First-principles data

1. Ni2ZnO4 in I41/a: DFT (PBE) average DOS within approximately ±0.4 eV of the Fermi level 0.438 states/eV per atom, DOS spin polarization near EF 94.81 %, highest spin moment of any atom 0.804 μB
2. ordered Sc0.5Al0.5N (11-20) surface in P3m1, 8.3-Å-thick slab: hybrid DFT (HSE06) ionization potential 4.95 eV
3. TaNbN (1 0 0) surface in P4/nmm, 6.2-Å-thick slab: DFT (PBEsol) workfunction 3.70 eV
4. KMg2Zn2AsO3 in Amm2: DFT (PBE) mean separation ⟨d⟩ between magnesium and its 2 closest neighbors 1.931 Å
5. Cd2ZnTe3 in Pm: DFT (r2SCAN) mean separation ⟨d⟩ between zinc and its 4 closest neighbors 2.678 Å
6. PtTe in R-3m, 2D form, N = 2 layers: r2SCAN+rVV10 workfunction 4.82 eV
7. HfNI, neutral N vacancy in a sheet, under -2% of biaxial strain in its plane, 24-atom cell: DFT (PBEsol) calculated largest Eg near the Fermi energy 0.642 eV, calculated energy gap between occupied and unoccupied states 0.000 eV
8. LiC6 in Cmmm, point defect O_C, 1 in every 24 substituted: DFT (PBE) average DOS within approximately ±0.4 eV of the Fermi level 0.111 states/eV per atom
9. B2 HfRu in Pm-3m, (110) surface, 4.5 Å film: DFT (PBE) (remark: doubtful: it includes the strain energy of another functional's geometry) surface formation energy 2.20 J m⁻²
10. rock-salt barium monotelluride, neutral point defect C_i, periodic cell with 32 atoms: DFT (PBE) total magnetic moment per cell 2 μB
11. BiSbTe3 in R3m, 2D form, N = 2 layers: PBE+D3(BJ) (remark: doubtful) ionization potential 4.83 eV
12. SrIn2As2 (11-20) surface in P63/mmc, 6.5-Å-thick slab: PET-OMAD-S (machine-learned potential) surface formation energy 0.71 J m⁻²
13. SnSSe in C2/m, 2D form, number of layers: 1: PBE+D3(BJ) nearest-neighbor distance averaged over all atoms 2.627 Å, thickness t measured between outermost atomic centres 3.244 Å, a 3.742 Å, lattice parameter b 6.465 Å
14. NiAs-type NiTe in P63/mmc, neutral B interstitial, under +0.5% of biaxial strain in the (0001) plane, 32-atom cell, Te-rich: PET-OMAD-S (machine-learned potential) formation energy E_f 2.68 eV
15. tetragonal tungsten silicide (1 0 1) surface in I4/mmm, 9.0-Å-thick slab: DFT (PBEsol) average DOS within approximately ±0.2 eV of the Fermi level 0.452 states/eV per atom
16. CuPt-ordered Ga0.5Al0.5As in R3m: DFT (PBE) a 4.068 Å, lattice parameter c 19.92 Å, crystallographic density Dx 4.303 g/cm^3, nearest-neighbor distance averaged over all atoms 2.487 Å, shortest interatomic distance d_min 2.484 Å